With r²SCAN+rVV10, we obtain for the reaction B-O-H* + AlMe3 → B-O-AlMe2* + CH4 (next cycle's ligand exchange; following O-H* + BCl3 → O-BCl2* + HCl and then O-BCl2* + H2O → O-BCl(OH)* + HCl and then O-BCl(OH)* + H2O → O-B(OH)2* + HCl; the grafted B is bonded to one O of the surface) on α-cristobalite SiO2(101) surface with 4.9 single silanol groups/nm² (cell area 1.63 nm²) (remark: other bonds change too) a calculated thin-slab E_g including surface states after reaction and desorption of any gaseous byproduct of 4.77 eV.